According to r²SCAN, one nitrogen atom introduced into the amorphous Ta4N structure (mean of the per-cell values) (remark: not checked against measurements; a learned potential made the glass) has a ZPVE correction to the minimum-site solution energy, N2 gas reference of 0.02 eV. At the r²SCAN level, an extra S atom in amorphous Ta36Si14N50 (mean over cells) (remark: not checked against measurements; a most stable site has a host atom moved to another place, and a lower one may have been missed; a cell of the glass isn't fully settled; a learned potential made the glass) shows a zero-point correction to the solution energy at the most stable site (from triplet S2 gas) of 0.04 eV.